First-principles data

- ordered Rb1.5K0.5S (P-4m2, #115): DFT-PBEsol low-frequency dielectric constant 6.4